Simulation summary

ωB97M-V//r²SCAN+rVV10 gives the reaction Hf(NMe2)4 → HfC8H24N4(H)* (in which the surface's O-H bond parts, with what it took from the surface in brackets; Hf(NMe2)4 = tetrakis(dimethylamido)hafnium) at a full inhibitor layer of 1-hexyne (bound by BuCCH + OH* → C6H9* + H2O; 5.0 per nm²), less one molecule per cell, on amorphous HfO2 surface with an OH density of 6.7 nm⁻² (1.19 nm² surface unit cell) (remark: not checked against measurements; from a constrained structure, not a true saddle; one patch of a glass that a learned potential made; the top may be a constrained point on the way into the layer) an apparent activation energy relative to the separated reactants of -0.93 eV. optB88-vdW//r²SCAN+rVV10 gives the reaction Ru(tmm)(CO)3 → C7H5O3Ru* + H* (by C-H scission; Ru(tmm)(CO)3 = tricarbonyl(trimethylenemethane)ruthenium) at a full inhibitor layer of butanethiol (bound by BuSH → C4H9S* + ½ H2; 6.1 per nm²), less one molecule per cell, on bare W(110) (1.48 nm² cell) (remark: not checked against measurements; the reference layer relaxed to a lower form) an apparent activation energy relative to the separated reactants of 1.32 eV, a reaction barrier from the adsorbed state of 2.06 eV, an increase in TS energy caused by the inhibitor, relative to the uninhibited surface, each at its best site of 5.91 eV and a ΔE, separated reactants → adsorbed products of 0.19 eV. r²SCAN+rVV10 predicts that the reaction SiH3(NSi2H6) → SiH2(NSi2H6)* + H* at a full inhibitor layer of butanethiol (bound by BuSH → C4H9S* + ½ H2; 6.1 per nm²) on clean Cu(111) (1.48 nm² surface unit cell) (remark: not checked against measurements; a surface atom is drawn up, over an unknown barrier; from a constrained structure, not a true saddle) has an apparent activation energy relative to the separated reactants of 2.96 eV, a reaction barrier from the adsorbed state of 3.24 eV and an increase in TS energy caused by the inhibitor, relative to the uninhibited surface, each at its best site of 4.25 eV. r²SCAN+rVV10 predicts that the reaction [C11H19O2]* + Ru(tmm)(CO)3 → [C11H19O2]Ru(tmm)(CO)2* + CO (Ru(tmm)(CO)3 = tricarbonyl(trimethylenemethane)ruthenium) at a full inhibitor layer of 2,2,6,6-tetramethyl-3,5-heptanedione (enol) (bound by Hthd → C11H19O2* + ½ H2; 1.7 per nm²), less one molecule per cell, on bare TiN(100) (1.78 nm² cell) (remark: not checked against measurements; a lower path may exist; a structure isn't fully relaxed; from a constrained structure, not a true saddle; its electronic state is in doubt) has an apparent activation energy relative to the separated reactants of 2.43 eV and a reaction barrier from the adsorbed state of 3.94 eV.